Calculated properties

- Ni2AgCuIn8 (P422, tetragonal): PET-OMat-S (machine-learned potential) volume 20.2 Å³ per atom
- PtAg3 (Pm-3m, cubic): DFT (PBEsol) volume 16.1 Å³ per atom
- AgLi2IrH6 (P-3m1, trigonal), under biaxial strain of -1% in the (0001) plane: AM05 volume 10.3 Å³ per atom
- AgZn2GaS4 (Ama2, orthorhombic): DFT (PBEsol) volume 20.2 Å³ per atom